Computed values

crystal & symmetry & case & experimental value & theory & remark & surface energy σ [J m-2] \\
\hline
RuCo$_4$La & Cmmm, #65 & (0 1 0) surface plane & - & DFT-PBEsol & - & 1.8 \\
Ru2WO6 & P-421m & (100) surface & - & DFT-r2SCAN & - & 1.1 \\
Ga$_4$Mg$_7$ & P-6m2, #187 & (0001) surface plane & - & DFT-r2SCAN & - & 0.8 \\
TiPb$_2$O$_4$ & P4$_2$/mbc, #135 & (1 1 0) surface plane & - & r2SCAN+rVV10 & - & 0.5 \\
PCl5 & P4/nmm & (100) surface & - & r2SCAN+rVV10 & perhaps lowered by a distortion & 0.2 \\
Li2Zr2IrPtAlSn & R3m & (01-15) surface & - & DFT-r2SCAN & may be polar & 1.7 \\
TlBiSe2 & P63/mmc & (10-10) surface & - & r2SCAN+rVV10 & - & 0.4 \\
titanium(IV) oxide & I-42d, #122 & (3 2 1) surface plane & TiO2 (rutile, P42/mnm): mean surface energy 2.2 J/m² (calorimetry) & DFT-r2SCAN & may be polar & 1.0 \\